Simulation summary

## CuAl$_{2}$Se$_{4}$ [I$\bar{4}$2m]
DFT (r2SCAN) results
bare Drude plasma energy: 2.53 eV
smallest eigenvalue of the unscreened plasma frequency tensor: 1.32 eV
lowest plasmon energy ħω_pl: 1.26 eV
width of the transparency window above the plasmon: 0.00 eV
solar energy absorption of an opaque layer: 75 %
T$_{lum}$ (film thickness 10 nm): 90 %

## Al$_{2}$(HPO$_{3}$)$_{3}$ [P6$_{3}$/m]
DFT (r2SCAN) results
occupation n_3p per Al atom: 0.7
centre of gravity of the occupied Al 3p states with respect to the top of the valence band: -4.81 eV
occupation n_1s per H atom: 1.0
centre of gravity of the occupied H 1s states with respect to the top of the valence band: -3.49 eV
occupation n_3p per P atom: 1.5
centre of gravity of the occupied P 3p states with respect to the top of the valence band: -5.06 eV

## TiV$_{3}$Zn$_{2}$C$_{2}$ [P3m1]
DFT (r2SCAN) results
colour parameter L*: 77
color coordinate a*: 1
yellowness (b*): 2
C* (CIELAB color): 2

## GdF3 [Pnma]
DFT (r2SCAN) results
Curie temperature T$_{C}$: 0.98 K
T$_{ord}$ (mean field): 1.5 K
paramagnetic Curie temperature θ$_{p}$: 1.5 K
bandwidth of the spin-wave dispersion: 0.19 meV
quadratic spin-wave dispersion coefficient: 0.23 meV Å²
exchange stiffness coefficient: 0.01 pJ/m
expt.: Curie temperature 1.25 K (β-YF3 type)

## CrSnSbO6 [P-31c]
r2SCAN+U results
⟨q$_{Bader}$⟩(Cr): 1.89 e
⟨q$_{Bader}$⟩(Sn): 2.64 e
⟨q$_{Bader}$⟩(Sb): 3.08 e
⟨q$_{Bader}$⟩(O): -1.27 e

## Zr$_{2}$Ru [P4/mmm]
DFT (r2SCAN) results
mean Zr Bader volume: 17.5 Å3
mean Ru Bader volume: 22.5 Å3

## RbNaO [P4/nmm]
DFT (r2SCAN) results
valence-band separation E$_{v1}$ − E$_{v2}$: 0.00 eV

## NaHoS$_{2}$ [R$\bar{3}$m]
DFT (r2SCAN) results
remark: 4f levels left out
pressure derivative of the band gap: -45.6 meV/GPa
calculated slope of E$_{g}$ versus the natural logarithm of volume: 2.25 eV
calculated change in the smallest direct energy gap per unit volumetric strain: 1.53 eV
bulk modulus under hydrostatic loading: 49.4 GPa

## Mn$_{6}$O$_{5}$F$_{7}$ [Amm2]
r2SCAN+U results
remark: metallic, and in good metals electrons carry most of the heat
Pugh's ratio B/G: 2.95
v$_{l}$: 6.41 km s⁻¹
transverse sound velocity: 3.10 km s⁻¹
average speed of sound: 3.48 km s⁻¹
Debye temp.: 461 K
minimum lattice thermal conductivity: 1.4 W/(m·K)

## Y$_{6}$GeSe$_{5}$ [C2/m]
DFT (r2SCAN) results
formation energy per atom: -1.93 eV/atom

## HfSnO$_{4}$ [I4$_{1}$/a]
DFT (r2SCAN) results
conduction-band effective mass: 0.43 m₀

## In$_{2}$CrCl$_{2}$F$_{2}$ [P$\bar{1}$]
r2SCAN+U+rVV10 results
T$_{ord}$ (mean field): 18 K
paramagnetic Curie temperature θ$_{p}$: -16 K
bandwidth of the spin-wave dispersion: 2.4 meV
highest magnon speed: 1.2 km s⁻¹

## Fe$_{4}$RhPd$_{4}$ [I4/mmm]
DFT (r2SCAN) results
d ln μ/d ln V of the magnetic moment μ: 0.37
bulk modulus under hydrostatic loading: 183 GPa

## CeAuSn [P63mc]
DFT (r2SCAN) results
bulk modulus: 77 GPa

## BiSn3Se6 [P21/m]
r2SCAN+rVV10 results
total DOS at the Fermi energy calculated with SOC: 0.17 per eV per atom

## Eu3B8O16 [P-1]
DFT (r2SCAN) results
net spin moment: 0.70 Bohr magnetons per atom